lanthanum bismuth selenide (LaBiSe₃) (P2₁/m, monoclinic) was studied in r2SCAN+rVV10 shifted to the HSE06 gap, where its principal refractive index at 589 nm (37° from a) equals 3.94, its index of refraction at 589 nm for light polarized 41° from the c-axis equals 4.03 and its refractive index at 589 nm for light polarized along b equals 4.57.
Within r2SCAN+U, Na₂SrMnV₂O₈ (P2₁/c, monoclinic) is found to have a net spin moment of 0.4 μB per atom.
Within r2SCAN+rVV10, Y3NiTe (C2/m) is found to have an elastic constant C46 of -1.7 GPa.
Within r2SCAN+rVV10, C₁₄H₁₆O₄ (P1̄, triclinic) is found to have a ⟨V_Bader⟩(C) of 9.0 Å^3, a ⟨V_Bader⟩(H) of 6.3 Å^3 and a ⟨V_Bader⟩(O) of 15.3 Å^3.
calcium cadmium fluoride (CaCd₄F₁₀) (I4/mmm, tetragonal) was studied in r2SCAN, where its valence-band separation Ev1 − Ev2 equals 0.03 eV.
Zr4InGeN2 (P-6m2) was studied in r2SCAN, where its interband contribution to ε2 at 0.5 eV equals 57, its interband contribution to ε2 at 0.75 eV equals 50, its interband contribution to ε2 at 1 eV equals 36, its interband contribution to ε2 at 1.25 eV equals 28, its interband contribution to ε2 at 1.5 eV equals 19 and its interband contribution to ε2 at 2 eV equals 21.
Within r2SCAN+rVV10, FrNi2Te3 (P-3m1) is found to have a Bader partial charge averaged over Fr sites of 0.76 e, a Bader partial charge averaged over Ni sites of 0.07 e and a Bader partial charge averaged over Te sites of -0.30 e.
Within r2SCAN shifted to the HSE06 gap, CuSbS₂ (Cc, monoclinic) is found to have a refractive index at 589 nm for light polarized along b of 3.58, a principal refractive index at 589 nm (31° from a) of 3.69 and an index of refraction at 589 nm for light polarized 43° from the c-axis of 4.03.
Within r2SCAN, the Sc-Zr-Pd-Zn compound ScZrPdZn (P4mm, tetragonal) is found to have an elastic constant C11 of 146 GPa, an elastic constant C12 of 97.6 GPa, an elastic constant C13 of 90.1 GPa, an elastic constant C33 of 152 GPa, an elastic constant C44 of 45.0 GPa and an elastic constant C66 of 58.8 GPa.
bismuth manganese palladium oxide (Bi₂MnPd₃O₈) (P1̄, triclinic) was studied in HSE06, where its calculated energy gap equals 0.0 eV.
lanthanum manganese oxide (LaMnO₃) (R3̄c, rhombohedral) was studied in r2SCAN+U, where its reflectance dip wavelength equals 570 nm and its reflectance at the dip minimum equals 2 %.
Within r2SCAN, CsEu(BH₄)₃ (P2₁2₁2, orthorhombic) is found to have a Eu NQCC (absolute value) of 51.1 MHz and a max. NQR freq. (Eu) of 14.8 MHz.